Computed values

With DFT-r2SCAN, we obtain for the (101̄) surface plane of AuPd₄B (No. 12) a surface energy of 1.41 J/m2.